First-principles data

r2SCAN gives tetragonal KAlF4 (space group P4/mmm, tetragonal) a nearest neighbours (Al–F) of 1.77 Å and a nearest neighbours (K–F) of 2.88 Å.